Computed values

1. MgCdZn4S6 (space group Cm, no. 8): mBJ calculated band gap 3.63 eV